DFT results

According to r²SCAN, Sn3Pd9Ca2 [Cmcm] has an average net Bader charge per Ca atom of 1.44 e, an average net Bader charge per Pd atom of -0.51 e and an average net Bader charge per Sn atom of 0.57 e.

According to r²SCAN, Au3MgSr2As4 [P-4m2] has an EFG Vzz (Sr) of 1.79 ×10²¹ V/m², a quadrupole asymmetry parameter for strontium of 0.07, an unsigned quadrupole coupling constant (QCC) of Sr of 13.2 MHz, a highest-frequency Sr NQR line of 2.19 MHz, an EFG Vzz (Mg) of -0.35 ×10²¹ V/m² and a quadrupole asymmetry parameter for magnesium of 0.00.

According to r2SCAN+U+rVV10, VSnRbBr6 [P312] has a distance between the nearest vanadium and bromine atoms of 2.61 Å, a distance between the nearest tin and bromine atoms of 2.81 Å and a distance between the nearest rubidium and bromine atoms of 3.36 Å.

According to r²SCAN, Ga4Nb2Sc [I4/mmm] has a reflectivity at 450 nm of 49 %, a reflectivity at 550 nm of 46 %, a reflectivity at 633 nm of 44 % and a reflectivity at 650 nm of 46 %.

According to r²SCAN, Ga2NiCa2 [C2/m] has a density of states at the Fermi level of 0.59 per eV per atom.

According to r2SCAN+rVV10, EuKFr2Br6 [Fm-3m] has a Eu atomic magnetic moment μ(Eu) of 6.22 Bohr magnetons and a Br atomic magnetic moment μ(Br) of -0.04 Bohr magnetons.

At the r²SCAN level, AuBi5Na2O11 [P4/mbm] shows an effective mass of electrons of 0.51 m₀.

At the r2SCAN shifted to the HSE06 gap level, AuBiGd2O6 [P-1] shows a calculated blueshift of the absorption onset from the bandgap of 0.50 eV, an optical absorption edge at 10 μm⁻¹ (direct transitions only) of 3.89 eV, a direct absorption coefficient at 589 nm of 0.011 per μm and an ideal solar cell efficiency for a 0.5 μm thick absorber with direct absorption only of 13.5 %.